Calculated properties

At the HSE level, a thin film exposing the (100) face of SnTe5 (~11 Å thick, outermost Te replaced by Se) shows a calculated bandgap energy of 0.00 eV.
According to r²SCAN, a Fe4MnNi5(110) slab (P4/m) (15.6-Å-thick slab) has an electronic DOS in a window of about ±0.2 eV centered on the Fermi energy of 0.615 states/eV per atom, a spin polarization P close to the Fermi level of -51.53 % and a maximum spin magnetic moment on a single atom of 3.677 μB.
According to MACE-MPA-0 (machine-learned potential), a Cu2RhTi(100) slab (I4/mmm) (7.1-Å-thick slab) has a specific surface energy of 1.92 J m-2.
At the HSE level, a (101) film of Nb5Ga3 (about 11 Å thick, with W for the outermost Nb) shows an electronic DOS in a window of about ±0.2 eV centered on the Fermi energy of 0.568 states/eV per atom.
At the HISS level, a CoMnNi2Pt2(001) slab (P2/m) (19.0-Å-thick slab) shows a calculated bandgap energy of 0.00 eV.
According to GGA-PBEsol, Co5Ni2Rh (Pmmn) has a calculated bandgap energy of 0.00 eV.
At the r²SCAN level, a neutral missing N atom in HfNTi3 (Pmn21) (30-atom cell, μi = μi(pure element)) shows an E_f of 4.50 eV.
According to HSE, Zr-site Na in Ir5PZr (P4/mmm) (1 in every 4 substituted) has an electronic DOS in a window of about ±0.4 eV centered on the Fermi energy of 0.405 states/eV per atom.
According to r²SCAN, an Ag5Au4(110) slab (I4/mmm) (12.2-Å-thick slab) has an electronic DOS in a window of about ±0.2 eV centered on the Fermi energy of 0.277 states/eV per atom.
According to GGA-PBEsol, a GeLaRh(110) slab (I41md) (12.2-Å-thick slab) has a specific surface energy of 1.10 J m-2.
At the TPSS level, Mo-site In in D019 Ir3Mo (1 in every 6 substituted) (remark: doubtful: it includes the strain energy of another functional's geometry) shows a substitution energy of 1.09 eV.
At the MACE-MPA-0 (machine-learned potential) level, Co2FeIn (Immm) shows a shear modulus (VRH average) of 66.82 GPa, a Young's modulus (Voigt–Reuss–Hill average) of 177.3 GPa, a c11 of 212.2 GPa, a c12 of 149.2 GPa, a c44 of 110.0 GPa and a Voigt-Reuss-Hill Poisson ratio ν_VRH of 0.326.
According to GGA-PBEsol, a neutral W vacancy in Nb2WSi6 (C222) (36-atom cell) has an electronic DOS in a window of about ±0.4 eV centered on the Fermi energy of 0.322 states/eV per atom.
According to vdW-DF2, BaRuP (P4/nmm) has a c33 of 38.52 GPa, a c44 of 6.46 GPa and a Voigt-Reuss-Hill Poisson ratio ν_VRH of 0.272.
At the GGA-PBEsol level, TaAu2Cu (P4mm) shows an E_form of -0.03 eV/atom.
At the GGA-PBEsol level, CsRbO2Cl (Cm) shows an electronic DOS in a window of about ±0.2 eV centered on the Fermi energy of 1.819 states/eV per atom.